Task: estimate the SevenNet-l3i5 (machine-learned potential) result for IrTa2O6 (space group P-3m1).
Answer: minimum optical phonon frequency ω_min at the Γ point (imaginary modes negative) 76.43 1/cm

Q: What does MACE-MPA-0 (machine-learned potential) give for Y3ScBi4O12 (space group Pm)?
A: The minimum optical phonon frequency ω_min at the Γ point (imaginary modes negative) is -70.80 1/cm.

Task: estimate the PET-OMat-S (machine-learned potential) result for NbRb3Se2Te2 (space group Fmm2).
Answer: minimum optical phonon frequency ω_min at the Γ point (imaginary modes negative) 28.87 1/cm

Task: estimate the SevenNet-0 (machine-learned potential) result for ZnSnSe (space group R3m) (remark: doubtful: it relaxed to a cell whose proportions differ from the given one's by over 8%).
Answer: minimum optical phonon frequency ω_min at the Γ point (imaginary modes negative) 26.18 1/cm

Task: estimate the rVV10 result for V2SnHf2Te10 (space group P-3m1).
Answer: minimum optical phonon frequency ω_min at the Γ point (imaginary modes negative) 10.74 1/cm

Task: estimate the PET-OMat-S (machine-learned potential) result for In2PdLaSi (space group I4mm).
Answer: minimum optical phonon frequency ω_min at the Γ point (imaginary modes negative) 72.19 1/cm

Q: What does MACE-MPA-0 (machine-learned potential) give for Fe5Ni6Sn (space group C2/m)?
A: The minimum optical phonon frequency ω_min at the Γ point (imaginary modes negative) is 90.42 1/cm.

Q: What does WC give for matlockite-type BaFI (space group P4/nmm)?
A: The minimum optical phonon frequency ω_min at the Γ point (imaginary modes negative) is 65.99 1/cm.

Task: estimate the MACE-MPA-0 (machine-learned potential) result for VPdSi (space group Pnma).
Answer: minimum optical phonon frequency ω_min at the Γ point (imaginary modes negative) 93.87 1/cm

Task: estimate the MACE-MPA-0 (machine-learned potential) result for W8NbTa2 (space group C2/m).
Answer: minimum optical phonon frequency ω_min at the Γ point (imaginary modes negative) 102.5 1/cm

Q: What does DFT-r2SCAN give for PuRbCO5 (space group P63/mmc) (remark: doubtful)?
A: The minimum optical phonon frequency ω_min at the Γ point (imaginary modes negative) is 43.09 1/cm.

Q: What does SevenNet-0 (machine-learned potential) give for RbNa2Au3BiAs (space group R3m) (remark: doubtful: it relaxed to a cell whose proportions differ from the given one's by over 8%)?
A: The minimum optical phonon frequency ω_min at the Γ point (imaginary modes negative) is 26.88 1/cm.